A (010)-oriented surface of α-PbO2 (thickness t = 8.9 Å) was studied in HSE12s, where its electron affinity χ equals 7.31 eV.
The (11-20) surface of InGaNAs (P3m1) (7.5 Å film) was studied in DFT (PBEsol), where its electron affinity χ equals 4.53 eV.
Within hybrid DFT (HSE06), the (001) surface of BaTeSe2 (C2/c) (7.2 Å film) is found to have an electron affinity χ of 3.93 eV.
A sheet of At2Br (C2) (3 layers) was studied in HSE06+D3(BJ), where its electron affinity χ equals 4.94 eV.
Within DFT (PBEsol), a (001)-oriented surface of pyroxene SrCoGe2O6 (thickness t = 5.3 Å) is found to have an electron affinity χ of 4.54 eV.
A (010)-oriented surface of orthorhombic Sr3As2 (Immm) (thickness t = 8.9 Å) was studied in hybrid DFT (HSE06), where its electron affinity χ equals 2.69 eV.
A (110)-oriented surface of tetragonal Al2GeSe (I-42d) (thickness t = 8.1 Å) was studied in SOGGA, where its electron affinity χ equals 4.17 eV.
The (110) surface of CsNa2Bi (Fm-3m) (11.5 Å film) was studied in TM, where its electron affinity χ equals 2.18 eV.
A (11-20)-oriented surface of trigonal Mg2CdHgSe4 (P3m1) (thickness t = 4.3 Å) was studied in N12, where its electron affinity χ equals 3.39 eV.
The (110) surface of Ta2SnO6 (C2/m) (10.6 Å film) was studied in HISS, where its electron affinity χ equals 4.05 eV.
A (100)-oriented surface of tetragonal Cs2SnCl4Br2 (I4/mmm) (thickness t = 15.0 Å) was studied in hybrid DFT (HSE06), where its electron affinity χ equals 4.19 eV.
A neutral V_Zr center in a sheet of ZrS2Br2 (30-atom supercell) was studied in HISS, where its electron affinity χ equals 6.59 eV.
A 2D form of rhombohedral GeP (R3m) (3-layer slab) was studied in HSE12 (remark: doubtful), where its electron affinity χ equals 4.28 eV.
The (010) surface of Sc2InN3 (Pmmn) (4.5 Å film) was studied in DFT (PBEsol), where its electron affinity χ equals 2.67 eV.
A (100)-oriented surface of orthorhombic MgCd2S3 (Cmc21) (thickness t = 18.4 Å) was studied in rVV10, where its electron affinity χ equals 4.48 eV.
A film with its surfaces parallel to the (010) planes of IrAsTe (~12 Å thick) was studied in optB88-vdW, where its electron affinity χ equals 4.60 eV.
A 2D form of monoclinic ordered HfS0.5Se1.5 (P2/m) (1L) was studied in MS-PBEl, where its electron affinity χ equals 4.92 eV.
A (010)-oriented surface of monoclinic IrSb2 (P21/c) (thickness t = 6.6 Å) was studied in SCAN+rVV10, where its electron affinity χ equals 4.56 eV.
Within hybrid DFT (HSE06), a (010)-oriented surface of monoclinic CuBiO2 (C2/m) (thickness t = 9.0 Å) is found to have an electron affinity χ of 2.91 eV.
Within DFT (PBEsol), a (11-20)-oriented surface of trigonal PbSn2Se2Te (P3m1) (thickness t = 4.3 Å) is found to have an electron affinity χ of 3.58 eV.
Within HSEsol, a (010)-oriented surface of monoclinic Mg2CdZnS4 (Cm) (thickness t = 9.9 Å) is found to have an electron affinity χ of 3.32 eV.
Within hybrid DFT (HSE06), a neutral Pd-on-Se antisite (3-fold site) in a sheet of Pd2Se3 (20-atom cell) is found to have an electron affinity χ of 4.53 eV.
Within DFT (PBEsol), the (001) surface of MgSi2O5 (Cmcm) (4.8 Å film) is found to have an electron affinity χ of 4.41 eV.
A (11-20)-oriented surface of hexagonal CaAuSb (P63mc) (thickness t = 4.6 Å) was studied in AM05, where its electron affinity χ equals 3.05 eV.
The (10-11) surface of NaMnCl3 (R-3) (10.8 Å film) was studied in HSE12s, where its electron affinity χ equals 2.12 eV.
A (001)-oriented surface of tetragonal NdTeCl (P4/nmm) (thickness t = 8.0 Å) was studied in PBEsol+SOC, where its electron affinity χ equals 5.43 eV.
Within HISS+SOC, a (010)-oriented surface of wolframite-type GaNbO4 (thickness t = 16.7 Å) is found to have an electron affinity χ of 3.88 eV.
Within DFT (LDA), a (100) film of Al2BP3 (about 7 Å thick (on the ordered crystal's own axes)) is found to have an electron affinity χ of 4.92 eV.
Within DFT (PBEsol), the (11-20) surface of NaLiZnTe2 (P3m1) (13.3 Å film) is found to have an electron affinity χ of 3.24 eV.
A 2D form of HfS2Br2 was studied in sX-LDA, where its electron affinity χ equals 4.54 eV.
A (010)-oriented surface of monoclinic Ag2Zn2TeO6 (C2/m) (thickness t = 9.2 Å) was studied in mBEEF, where its electron affinity χ equals 4.12 eV.
Within hybrid DFT (HSE06), a sheet of Hf2PtSe3Te3 is found to have an electron affinity χ of 4.36 eV.